Calculations on B₁₂CeIn₉O₃₆Sc₂ in P-3, #147 with r²SCAN yield an atomic volume of 10.6 A^3/atom. With HSEsol, we obtain for Ag7Zn16In2Al7Te32 in Cm (no spin) an atomic volume of 29.2 A^3/atom. With r2SCAN+rVV10, we obtain for CuPt₂ in Pnma, #62 an atomic volume of 14.0 A^3/atom. With HSEsol, we obtain for Al₁₆CrPb₇S₁₆Se₁₆ in P2, #3 an atomic volume of 23.9 A^3/atom.